First-principles data

Compound & Space group & System & Theory & Remark & Highest zone-center phonon [cm⁻¹] \\
\hline
OsMnCoSi & F-43m & - & PBEsol & without LO-TO splitting & 312 \\
In3AlGa2P6 & P31m & +2% biaxial strain in the (0001) plane & PBEsol & without LO-TO splitting & 401 \\